Computed values

Q: What does SevenNet-l3i5+D3(BJ) (machine-learned potential) give for KH (Pm-3m) (on the lattice of RbH) (remark: without LO-TO splitting)?
A: The highest optical phonon frequency at Γ is 130 cm-1.

Task: estimate the GGA-PBEsol result for LaCuTe (P4/nmm) (on the lattice of LaAuTe) (remark: without LO-TO splitting).
Answer: highest optical phonon frequency at Γ 135 cm-1

Q: What does r²SCAN give for YAlO3 (R-3c) (remark: without LO-TO splitting)?
A: The highest optical phonon frequency at Γ is 780 cm-1.

Q: What does GGA-PBEsol give for MgNiTh2N4 (Pmm2) (+4.5% shear strain between [001] and [100]) (remark: without LO-TO splitting)?
A: The highest optical phonon frequency at Γ is 612 cm-1.